{"formula": "La2Ru4SiGe3N2", "sg": "Amm2", "xc": "BEEF-vdW", "remark": "doubtful: the cell and its end members may not have kept one structure", "alloy formation enthalpy from the I4/mmm parent compounds LaRu2Si2N and LaRu2Ge2N [meV atom⁻¹]": 1.374}